First-principles data

r²SCAN+U run on F7O5V4 (space group P1) finished: slope of E_g versus pressure = 9.8 meV/GPa, computed volume deformation potential of the band gap a_V = -0.26 eV, computed slope of the minimum direct gap vs. ln(V/V_0) = -0.31 eV, d ln M/d ln V = 0.06, bulk modulus = 26.4 GPa
DFT (r2SCAN) run on monoclinic cesium hydrogen sulfate finished: slope of E_g versus pressure = 213 meV/GPa, computed volume deformation potential of the band gap a_V = -3.79 eV, computed slope of the minimum direct gap vs. ln(V/V_0) = -3.71 eV, bulk modulus = 17.7 GPa
DFT (r2SCAN) run on sodium lanthanum molybdenum oxide (Na5LaMo4O16) (space group I4_1/a) finished: slope of E_g versus pressure = 1.4 meV/GPa, computed volume deformation potential of the band gap a_V = -0.07 eV, computed slope of the minimum direct gap vs. ln(V/V_0) = -0.07 eV, bulk modulus = 51.5 GPa
r²SCAN+U run on Sr2Co(PO4)2 (space group P21/c) finished: slope of E_g versus pressure = -5.7 meV/GPa, computed volume deformation potential of the band gap a_V = 0.41 eV, computed slope of the minimum direct gap vs. ln(V/V_0) = 0.19 eV, d ln M/d ln V = 0.00, bulk modulus = 72.7 GPa
r²SCAN+rVV10 run on barium zinc zirconium sulfide (Ba6Zn6ZrS14) (space group I4/mcm) finished: slope of E_g versus pressure = -29.2 meV/GPa, computed volume deformation potential of the band gap a_V = 1.56 eV, computed slope of the minimum direct gap vs. ln(V/V_0) = 1.55 eV, bulk modulus = 53.4 GPa
r²SCAN+rVV10 run on tetragonal K2SnCl6 (space group P4/mnc) finished: slope of E_g versus pressure = -45.4 meV/GPa, computed volume deformation potential of the band gap a_V = 0.85 eV, computed slope of the minimum direct gap vs. ln(V/V_0) = 0.85 eV, bulk modulus = 18.6 GPa; vs experiment: K2SnCl6 (Fm-3m): bulk modulus 14.3 GPa
r²SCAN+U run on MoO(PO4) (space group Pnma) finished: slope of E_g versus pressure = -21.3 meV/GPa, computed volume deformation potential of the band gap a_V = 1.07 eV, computed slope of the minimum direct gap vs. ln(V/V_0) = 2.10 eV, d ln M/d ln V = -0.02, bulk modulus = 49.9 GPa
DFT (r2SCAN) run on black dioptase (copper metasilicate) (space group R-3) finished: slope of E_g versus pressure = 1.1 meV/GPa, computed volume deformation potential of the band gap a_V = -0.10 eV, computed slope of the minimum direct gap vs. ln(V/V_0) = -0.10 eV, d ln M/d ln V = -0.01, bulk modulus = 88.5 GPa